Simulation summary

With rMS-RPBEl, we obtain for hexagonal TaW$_{4}$Zr in P6$_{3}$mc, no. 186 a density of states within about 0.4 eV of the Fermi level of 0.604 states/eV per atom.

With r2SCAN+rVV10+SOC, we obtain for neutral Ge$_{\mathrm{C}}$ in monoclinic CGe$_{5}$Si$_{2}$ in Pm, no. 6 (periodic cell with 32 atoms) a density of states within about 0.4 eV of the Fermi level of 0.056 states/eV per atom.

Calculations on Pb$_{\mathrm{Mg}}$ in tetragonal Ge$_{2}$MgRu$_{2}$ in I4/mmm, no. 139 (on 1 of 5 sublattice sites) with DFT (PBEsol) yield a density of states within about 0.4 eV of the Fermi level of 0.416 states/eV per atom.

Calculations on neutral V$_{\mathrm{Rh}}$ in hexagonal Rh$_{3}$SiY$_{2}$ in P6$_{3}$/mmc, no. 194 (periodic cell with 36 atoms) with SOGGA yield a density of states within about 0.4 eV of the Fermi level of 0.537 states/eV per atom.